DFT results

GaB₃N₄ (Imm2)
functional: DFT-r2SCAN
remark: doubtful
orientationally averaged effective hole mass (harmonic average): 0.736 m_0

post-perovskite PtCaO₃, +0.75% shear strain between [100] and [010]
functional: DFT (LDA)
remark: doubtful
orientationally averaged effective hole mass (harmonic average): 1.942 m_0

C₁₀H₂₀MgO₁₂ (P1̄), at 1.5 GPa
functional: DFT (LDA)
orientationally averaged effective hole mass (harmonic average): 4.147 m_0

SnS₂ (Fd3̄m), at 3 GPa
functional: DFT-PBEsol
orientationally averaged effective hole mass (harmonic average): 0.706 m_0

Ca₂GeF₈ (C2/m)
functional: DFT-r2SCAN
remark: doubtful
orientationally averaged effective hole mass (harmonic average): 3.332 m_0

ordered Rb₀.₅K₀.₅ScS₂ (P6̄m2)
functional: DFT (LDA)
orientationally averaged effective hole mass (harmonic average): 0.534 m_0

Si (C2/m), +3.6% biaxial strain in the (010) plane, other dimensions held
functional: DFT-r2SCAN
orientationally averaged effective hole mass (harmonic average): 0.256 m_0
total energy per atom referenced to zero strain: 35.07 meV/atom
mean in-plane stress (negative in compression): 6.898 GPa
experimental value: unstrained Si (Fd-3m): hole mass 0.49 m_e (300 K)

ordered PbMgS₀.₅Se₁.₅ (P4mm), +1.5% biaxial strain in the (110) plane
functional: GLLB-SC
orientationally averaged effective hole mass (harmonic average): 0.282 m_0

RbCl₂ (I4/mmm), +3% biaxial strain in the (110) plane
functional: DFT-HSE06
remark: doubtful: two programs disagree under PBEsol
orientationally averaged effective hole mass (harmonic average): 2.124 m_0

BiN₉ (R3̄)
functional: r2SCAN+rVV10
orientationally averaged effective hole mass (harmonic average): 2.273 m_0

Pb₃MgS₃Se (R3m)
functional: DFT-r2SCAN
orientationally averaged effective hole mass (harmonic average): 0.212 m_0

AgH₂OCl (Pmma), +2% biaxial strain in the (001) plane
functional: r2SCAN+D4
remark: doubtful
orientationally averaged effective hole mass (harmonic average): 1.054 m_0

double perovskite YNaCs₂Br₆, -0.8% biaxial strain in the (001) plane
functional: BLYP
remark: doubtful
orientationally averaged effective hole mass (harmonic average): 1.504 m_0

La2NiTiO6 (R-3)
functional: DFT-PBEsol
remark: not the ground state; doubtful
orientationally averaged effective hole mass (harmonic average): 0.878 m_0

hexagonal CdS, +1% uniaxial strain along [1-100]
functional: mBEEF
orientationally averaged effective hole mass (harmonic average): 0.506 m_0
total energy per atom referenced to zero strain: 0.286 meV/atom
uniaxial stress σ (positive in tension): 0.530 GPa
experimental value: unstrained CdS (P63mc): hole mass 0.8 m_e (density-of-states)

Ga₂Y₂Sc₃N₇ (R3m), +2.4% biaxial strain in the (0001) plane, other dimensions held
functional: DFT-r2SCAN
orientationally averaged effective hole mass (harmonic average): 0.549 m_0
total energy per atom referenced to zero strain: 19.49 meV/atom
mean in-plane stress (negative in compression): 10.76 GPa